Simulation summary

| compound | space group | method | result |
|---|---|---|---|
| trigonal AlCaSiH | #156 | r²SCAN shifted to the HSE06 gap | refractive index at long wavelengths 3.44; electronic permittivity 11.8; refractive index at 589 nm 4.43; birefringence at long wavelengths 0.232; birefringence at 589 nm 0.474; onset of direct absorption at 1 per μm 1.69 eV |
| monoclinic K₃TeF₇ | #8 | r²SCAN shifted to the HSE06 gap | refractive index at long wavelengths 1.51; electronic permittivity 2.27; refractive index at 589 nm 1.53; birefringence at long wavelengths 0.012; birefringence at 589 nm 0.014; Abbe number 37 |
| cubic ZnCd₃Te₄ | #215 | r²SCAN shifted to the HSE06 gap + spin-orbit coupling | refractive index at long wavelengths 2.71; electronic permittivity 7.32; refractive index at 589 nm 3.03; onset of direct absorption at 1 per μm 1.52 eV; theoretical onset above band gap 0.07 eV; onset of direct absorption at 10 per μm 2.80 eV |
| triclinic C₁₂H₁₀Cl₂HgN₂ | #2 | r²SCAN+rVV10 shifted to the HSE06 gap | refractive index at long wavelengths 1.96; electronic permittivity 3.86; refractive index at 589 nm 2.10; birefringence at long wavelengths 0.578; birefringence at 589 nm 0.793; onset of direct absorption at 1 per μm 2.95 eV |